{"compound": "Mg3CuGa3", "space_group": "C2/m", "system": "(20-1) face", "method": "r²SCAN", "surface energy γ [J/m²]": 0.76}
{"compound": "LuOs2Al10", "space_group": "Cmcm", "system": "(100) face", "method": "r²SCAN", "surface energy γ [J/m²]": 1.41}
{"compound": "Cu2ZnSiTe2S2", "space_group": "C2", "system": "(11-1) face", "method": "r²SCAN", "surface energy γ [J/m²]": 0.31}
{"compound": "Ag2HgGeTeS3", "space_group": "P1", "system": "(010) face", "method": "r²SCAN+rVV10", "remark": "perhaps lowered by a distortion", "surface energy γ [J/m²]": 0.40}
{"compound": "Ba5Nb2O9(O2)", "space_group": "C2/c", "system": "(111) face", "method": "r²SCAN", "surface energy γ [J/m²]": 0.83}
{"compound": "CdGaAlSe4", "space_group": "I-4", "system": "(100) face", "method": "r²SCAN", "surface energy γ [J/m²]": 0.49}
{"compound": "TiNiSb", "space_group": "F-43m", "system": "(331) surface, no spin", "method": "PBEsol", "surface energy γ [J/m²]": 1.33}
{"compound": "BaGaIO6", "space_group": "P312", "system": "(2-1-12) surface", "method": "r²SCAN", "surface energy γ [J/m²]": 0.89}
{"compound": "CuInSnSe4", "space_group": "Imma", "system": "(211) surface", "method": "r²SCAN", "remark": "may be polar", "surface energy γ [J/m²]": 0.43}
{"compound": "NiGaCrO4", "space_group": "P4122", "system": "(001) face", "method": "r²SCAN+U", "surface energy γ [J/m²]": 1.73}
{"compound": "ordered CdTe0.2S0.8", "space_group": "I-4", "system": "(211) face", "method": "r²SCAN", "surface energy γ [J/m²]": 0.55}
{"compound": "Sr3CaIr2O9", "space_group": "P-3m1", "system": "(01-12) face", "method": "r²SCAN", "remark": "perhaps lowered by a distortion", "surface energy γ [J/m²]": 1.10}
{"compound": "BaIrIn4", "space_group": "Pmma", "system": "(012) face", "method": "r²SCAN", "surface energy γ [J/m²]": 0.76}
{"compound": "LiTbSe2", "space_group": "R-3m", "system": "(0001) face", "method": "r²SCAN", "surface energy γ [J/m²]": 0.31}
{"compound": "Tl3S2", "space_group": "Pm", "system": "(201) face", "method": "r²SCAN+rVV10", "surface energy γ [J/m²]": 0.35}
{"compound": "YMg4Pd", "space_group": "Pmma", "system": "(012) face", "method": "r²SCAN", "surface energy γ [J/m²]": 1.06}